Calculated properties

[rev-vdW-DF2] CoI2 adspecies on the Si termination of CoSi2(111): shortest bond from adsorbate Co to surface Si = 2.30 Å, shortest bond from adsorbate Co to surface Co = 2.48 Å, shortest bond from adsorbate I to surface Co = 2.69 Å, shortest bond from adsorbate I to surface Si = 2.70 Å, longest Co-I bond length within the adsorbate = 2.71 Å
[rev-vdW-DF2] Co/Si-terminated CoSi(100) with adsorbed Co(CO)2: shortest bond from adsorbate Co to surface Si = 2.20 Å, shortest bond from adsorbate Co to surface Co = 2.44 Å, shortest bond from adsorbate C to surface Co = 1.95 Å, longest Co-C bond length within the adsorbate = 1.84 Å, longest C-O bond length within the adsorbate = 1.18 Å